DFT results

otherwise H-terminated Si(001)-2×1, band of the symmetric Si-H stretch of SiH3 bonded to Ge (one mode per cell) at the reacting site after the step SiH3CH3(g) → SiH3* + CH3* (at the two atoms of one dimer (bare Ge and bare Ge)), 2.4 nm² cell by r2SCAN+rVV10 (remark: not checked against measurements; this method's intensities are noisy on Si and Ge, and weak ones by twofold or more; the product may have lower forms) => infrared intensity per cell for polarization perpendicular to the surface 34 km/mol
SiO₂ (amorphous, surface OH: 4.1 nm⁻²), band of the bend of OH bonded to Si (one mode per cell) at the reacting site after the step O-H* + SiPh(OMe)3 → O-SiPh(OMe)2* + MeOH, 1.5 nm² cell by r2SCAN+rVV10 (remark: not checked against measurements; one small patch, and a learned potential made the glass; the product may have lower forms) => infrared intensity per cell for polarization perpendicular to the surface 21 km/mol